Task: estimate the ωB97X-D3(BJ) result for the reactant complex of the gas-phase insertion SiH(CH3)3 + SiHCl → CH3SiH(CH3)SiHClCH3 (singlet).
Answer: r_Si–C (bond cleaved in the reaction) 1.85 Å, Si–C Mayer BO (bond cleaved in the reaction) 1.17, Si–Si distance (bond formed in the reaction) 2.96 Å, MBO(Si–Si) for the bond made in the reaction 0.26, Si–C distance (bond formed in the reaction) 3.67 Å and Mayer bond order of the Si–C bond formed in the reaction 0.00

Q: What does r2SCAN+rVV10 give for ZrCp(NMe2)3 adsorbed on GaN(0001), with NH2 on three in four of the top Ga atoms and NH3 on the rest (molecularly adsorbed at 0.95 per nm²) (remark: the slab has an unscreened polarization field)?
A: The net QTAIM charge of the adsorbate is -0.01 e and the change in vacuum level on adsorption is -0.12 eV.

Q: What does DD-RSH-CAM give for an interstitial K atom in trigonal lithium metaniobate (remark: a lower state may be missing; the guest may have taken a host atom's site; this method missed its lab check on levels)?
A: The 0–0 transition energy for hole capture starting from charge state 0 is 5.12 eV, the reorganisation energy λ for hole capture by a centre of charge 0 is 0.52 eV, the average phonon energy for hole capture in charge state 0 is 53 meV, the lower-bound Huang-Rhys factor for capture of a hole by the defect with charge 0 is 9.8, the classical NMP hole-capture barrier (initial charge state 0) is 10.14 eV and the PL band maximum ħω_max for radiative capture of a VBM hole in charge state 0 is 4.60 eV.

Q: What does DD-PBE0 + transition-state theory with r2SCAN prefactors give for Cl occupying the oxygen site in amorphous 1:4:1 In-Ga-Zn oxide (site-averaged value) (remark: a learned potential made the glass; not checked against measurements; a lower hop is often missed; one hop doesn't show how mobile it is)?
A: The log₁₀(k/s⁻¹) for the lowest-barrier Cl hop to another site, q = +1, 100 °C is -11.4, the log₁₀(k/s⁻¹) for the lowest-barrier Cl hop to another site, q = +1, 250 °C is -4.4 and the log₁₀(k/s⁻¹) for the lowest-barrier Cl hop to another site, q = +1, 400 °C is -0.5.

Q: What does rev-vdW-DF2 give for the surface reaction CHC(O)CHC(CH)O_ads → CHC(O)CC(CH)O_ads + H_ads on single-crystal Ir(100) (remark: not checked against measurements)?
A: The reaction energy with each species adsorbed separately is -0.39 eV.

Task: estimate the binary-encounter-Bethe (BEB) theory on G0W0 levels//ωB97X-D3(BJ) result for gaseous InMe2(SiCl3) (name: dimethyl(trichlorosilyl)indium) (remark: not checked against measurements).
Answer: E(σ_max) for electron-impact ionization 69 eV

Q: What does LAK on r2SCAN geometries give for an O atom (bonded to 4 Zn; 3.57 Å from the defect) at interstitial H (charge -1; as H on metal; nearest metals Zn at 1.6 Å, Zn at 1.8 Å, Zn at 3.0 Å, Zn at 3.0 Å and Zn at 3.2 Å) in amorphous Ga-Zn oxide (Ga:Zn = 1:5) (remark: such values missed their lab check; a learned potential made the glass; usually not the lowest form at this charge)?
A: The oxygen-17 quadrupolar coupling C_Q is 2.45 MHz.

Q: What does transition-state theory on rev-vdW-DF2//r2SCAN+rVV10 give for the reaction O-H* + Si3H8 → O-SiH2(SiH3)* + SiH4 (first ligand exchange) on hydroxylated m-HfO2(-111) with 2.3 terminal and 2.3 bridging OH per nm² (in-plane supercell area of 1.31 nm²) (remark: r2SCAN+rVV10 missed its lab check on barriers)?
A: The log10 k for the surface reaction of the adsorbed reactant (k in s⁻¹, 300 °C) is 5.0 and the log10 k for the surface reaction of the adsorbed reactant (k in s⁻¹, 400 °C) is 6.1.